Calculated properties

## Hg2Sn17 [No. 227]
HSE06 results
calculated least direct gap: 1.34 eV

## Pt2InTe3 [No. 164]
r2SCAN+rVV10 results
density: 9.91 g/cm³
energy above competing phases: 1 meV/atom
cohesive energy: 4.22 eV/atom
states at Fermi level: 0.26 per eV per atom

## calcium zirconium sulfide (CaZrS3) [No. 62]
HSE06+D3 results
net moment: 0.00 μB/atom

## ordered Hg0.5Zn0.5O [No. 166]
r²SCAN results
energy of formation: -0.96 eV/atom

## CdGa2SnP4 [No. 111]
r²SCAN results
volume: 22.7 Å³/atom

## BeGa2O4 [No. 62]
HSE06 results
calculated band gap: 5.40 eV

## Rb3TlRe4Se10 [R3]
HSE06 results
calculated least direct gap: 1.82 eV

## ordered Hf0.25Ti0.75O2 [No. 3]
DD-r2SCANH with spin-orbit coupling results
calculated band gap: 4.70 eV

## BaNi4 [P-3]
GGA-PBEsol results
lowest optical vibration at Γ: 12 cm⁻¹
highest vibration at Γ, without the longitudinal shift: 305 cm⁻¹
frequency of Ba in step with its own copies: 50 cm⁻¹

## Sr3Bi2O [No. 55], (010) face
r2SCAN+rVV10 results
work function: 1.83 eV

## MoO2F [No. 176], temperature: 300
r2SCAN+U results
remark: without scattering by spins
mean lattice thermal conductivity with one isotope of each element at 300 K by the Boltzmann equation in r2SCAN+U: 3.37 W/(m K)

## ThAl4C4 [P-3m1], (0001) surface
r²SCAN results
surface energy: 1.28 J/m2